[transition-state theory on r2SCAN+rVV10] bare (100) face of TiN, tricarbonyl(2,3-dimethylbutadiene)ruthenium adsorbed on a full inhibitor layer of trimethoxy(propyl)silane (bound by Si(nPr)(OMe)3 → SiC5H13O2* + CH3O*; 1.7 per nm²), less one molecule per cell,, cell footprint 1.78 nm², gas pressure set to 10 Pa (remark: not checked against measurements; with estimated vibrations): log10 of the equilibrium fractional coverage by the intact molecule, ignoring reactions (250 °C) = -0.2
[ωB97M-V/C-PCM//B3LYP-D4 with no outer waters and a literature proton hydration energy] deprotonation of [MoCl(H2O)5]²⁺ in water to give [MoCl(OH)(H2O)4]⁺ and H⁺ (remark: the same calculation in ωB97M-V/SMD missed its lab check): pKa at 25 °C = -6.0
[PBE0-D3(BJ)//ωB97X-D3(BJ)] gas-phase dissociative electron attachment e⁻ + Si(CH2tBu)(OMe)3 → Si(OMe)3 + CH2tBu⁻ (remark: not checked against measurements): thermochemical threshold energy at 0 K = 3.88 eV
[rev-vdW-DF2] RuO4 adsorbed on Ru(0001) precovered with 11.8 Si per nm², 1.02 nm² cell (remark: it may split as it lands; the layer has a lower arrangement that the search missed): net Bader charge on the adsorbate = -5.01 e, work function change on adsorption = 0.41 eV, highest harmonic wavenumber of the adsorbate = 764 cm-1
[HSE06//r2SCAN+rVV10] rearranged form of α-cristobalite SiO2(101) with NH2, after replacing 3.7 NH2 per nm² by Cl, reaction NH2(surface) + HCl(g) → Cl(surface) + NH3(g), surface unit cell of 1.63 nm² (remark: not checked against measurements; the surface is metastable, as it has a lower form): mean reaction energy (from zero up to this coverage) = -0.28 eV, mean reaction energy (from 2.5 per nm² up to this coverage) = -0.24 eV
[r2SCAN + Boltzmann transport] P-3m1 Pt2Al3(01-12) roughened by 0.5 monolayer of its own atoms on random lattice sites, averaged over 2 configurations, surface cell area 151 Å² (remark: this method missed its lab check on pure metals): diffuseness 1 - p of electron scattering (share of drift momentum lost, 0 if specular) = 0.832, added resistivity times thickness per surface of a thick film (averaged over current directions) = 24.04 μΩ cm nm, added resistivity times thickness per surface of a thick film (current along [2-1-10]) = 18.22 μΩ cm nm, added resistivity times thickness per surface of a thick film (current along [01-1-1]) = 29.88 μΩ cm nm
[r2SCAN+rVV10 with spin–orbit coupling] Sn_Se in free-standing monolayer 1T-PtSe2 (remark: an unsure charge correction; such values missed their lab check): transition level above valence band (+2/+1) = -0.79 eV, transition level below conduction band (+2/+1) = 2.18 eV, transition level relative to the vacuum level (+2/+1) = -6.54 eV, transition level above valence band (-1/-2) = 1.79 eV, transition level below conduction band (-1/-2) = -0.39 eV, transition level relative to the vacuum level (-1/-2) = -3.96 eV
[scalar-relativistic r2SCAN] isolated Be⁰–Mg⁰ atom pair, lowest-lying electronic state obtained: highest occupied orbital energy (2 Å apart) = -3.58 eV, highest occupied orbital energy (2.2 Å apart) = -3.94 eV, highest occupied orbital energy (2.4 Å apart) = -4.05 eV, highest occupied orbital energy (2.6 Å apart) = -4.16 eV
[scalar-relativistic LDA] isolated O⁰–Sr⁰ atom pair, lowest-lying state found, measured from the free-atom dissociation limit (remark: not checked against measurements): interaction energy (1 Å apart) = 39.93 eV, interaction energy (1.1 Å apart) = 21.80 eV, interaction energy (1.2 Å apart) = 11.07 eV, interaction energy (1.3 Å apart) = 4.463 eV, interaction energy (1.4 Å apart) = 0.223 eV, interaction energy (1.5 Å apart) = -2.534 eV
[PBEsol (partly with r2SCAN force constants) + T-matrix and Boltzmann transport] ZB gallium arsenide, substitutional Co impurity at the Ga site, defect density 1e20 cm-3, -1 charge state, 3 unpaired spins, electron-phonon scattering not included (remark: the same calculation in r2SCAN missed its lab check on dopants that give free carriers; the defect's scattering is probably a little low; leaves out scattering by the defect's spin or reorientation; the change in the bonds probably reaches beyond the atoms calculated): lattice thermal conductivity at 300 K (free paths limited by boundaries to 20 nm) = 5.74 W/(m K), lattice thermal conductivity at 300 K (free paths limited by boundaries to 100 nm) = 12.2 W/(m K), lattice thermal conductivity at 300 K (free paths limited by boundaries to 1000 nm) = 22.7 W/(m K)
[RPBE//rev-vdW-DF2] formation of Ir(CH3C(O)CC(CH3)O)(acac)* and H* from Ir(acac)2* on Ir(211), acac: acetylacetonate (remark: this method puts whole depositions too far uphill): reaction energy (each species adsorbed separately) = -0.69 eV
[r2SCAN-D4/SMD//B3LYP-D4] Si-O bond breaking (Ga silicate cluster: Si(OH)3-OGa(OH)2(H2O), attacking species: H2O, assisting species: H3PO4, solvent: water), microsolvated by 3 extra waters, 1 mol/L etchant, associative route (remark: this method missed its lab check; in ωB97M-V/SMD it lies below a neighboring minimum, so is no barrier from that side; includes the metal's uptake of water; the metal may hold too few waters; forms with a further bridge, which can be much lower, were left out): Gibbs energy of the first transition state relative to the separated reactants (Si-O forms, 25 °C) = 32.3 kJ/mol
[r²SCAN] CdS (cadmium sulfide) in P63mc, No. 186, F_S at the (0001) I2 stacking fault, charge state +1: Bader charge of F (on the site nearest the fault plane) = -0.80 e, distance from F to its nearest atom (on the site nearest the fault plane) = 2.379 Å, Bader charge of F (far from the fault) = -0.80 e, distance from F to its nearest atom (far from the fault) = 2.367 Å
[rev-vdW-DF2] CH3CH adsorbate on (021)-oriented C49 TiSi2 terminated by its Si plane (lattice constants a < c < b): net Bader charge on the adsorbate = -1.03 e, work function change on adsorption (one adsorbate per 1.36 nm²) = -0.12 eV, highest harmonic wavenumber of the adsorbate = 2990 cm-1
[B2GP-PLYP-D3(BJ)//ωB97X-D3(BJ)] gas-phase ion-pair dissociation e⁻ + C2F5CH2OH → CF3CF2CH2O⁺ (rearranged) + H⁻ + e⁻, parent molecule: 2,2,3,3,3-pentafluoro-1-propanol (remark: not checked against measurements): thermochemical threshold energy at 0 K = 11.70 eV
[r²SCAN] amorphous phase of In-Ga-Zn-O with 1:3:6 cation stoichiometry, Zn atom (bonded to 4 O; to 3 O without the defect; 3.88 Å from the defect) at an O vacancy holding one H (charge -1; as H on metal; the missing O was bonded to 1 Ga and 2 Zn; nearest metals Ga at 1.5 Å, Zn at 1.7 Å, Zn at 1.8 Å, Zn at 2.7 Å and Ga at 3.3 Å) (remark: such values missed their lab check; a learned potential made the glass; metals trap two of the electrons, and in HSE06 such forms are almost never as stable as charge +1): quadrupole coupling C_Q of ⁶⁷Zn = 27.5 MHz, field-gradient asymmetry η = 0.86
[DFT-LDA] an NbOI2-type monolayer of NbOCl2, at -2% strain along the halogen-bridged axis with the other axis held, relaxed from a polar start (remark: not checked against measurements): 2D stress along the metal-oxygen chain axis (positive if tensile) = -0.07 N/m, 2D stress along the halogen-bridged axis (positive if tensile) = -1.37 N/m
[ωB97M-V without VV10//ωB97X-D3(BJ)] gaseous Co(MeCp)H, name: hydrido(methylcyclopentadienyl)cobalt: dipole moment = 1.78 D
[B2GP-PLYP-D3(BJ)//ωB97X-D3(BJ)] dissociative attachment process e + TeOF4 → O⁻ + TeF4 in the gas phase (remark: not checked against measurements): thermochemical threshold energy at 0 K = 0.31 eV
[PBE0-D3(BJ)//ωB97X-D3(BJ)] formation of LiH⁻ and neutral LiH by DEA to gaseous [LiH]2 (remark: not checked against measurements): thermochemical threshold energy at 0 K = 1.56 eV
[B2GP-PLYP-D3(BJ)//ωB97X-D3(BJ)] gaseous RhI⁻, doublet, anion of: rhodium monoiodide: electronic energy of the quartet relative to the doublet = 0.26 eV
[CCSD(T)//ωB97X-D3(BJ)] gas-phase ion-pair formation e⁻ + GaCl2(NMe2) → GaCl(NMe2)⁺ + Cl⁻ + e⁻ (remark: not checked against measurements): thermochemical threshold energy at 0 K = 8.09 eV
[optB88-vdW//r2SCAN+rVV10] amorphous Ta2O5 with 4.7 OH per nm², HfCl4 adsorbed on a full inhibitor layer of butylphosphonic acid (bound by BuPO3H2 + OH* → PC4H10O3* + H2O; 4.7 per nm²), less one molecule per cell,, 1.27 nm² cell (remark: not checked against measurements; includes a rearrangement of the surface; one patch of a glass that a learned potential made; the reference layer relaxed to a lower form; the slab has a lower form): molecular adsorption energy (negative if bound) = -1.65 eV
[HSE06 on r2SCAN+rVV10 geometries] layered hexagonal phase of Al0.67Sc0.33N with silicon on 6.25% of the cation sites and a compensating cation-vacancy concentration of 2.08% of those sites, constrained to stay flat, no applied stress, one SQS realization with cell contents Al28Sc16Si3N48 (remark: not checked against measurements): highest filled level relative to the wurtzite phase's (aligned at the anions) = 0.57 eV, lowest empty level relative to the wurtzite phase's (aligned at the anions) = -0.52 eV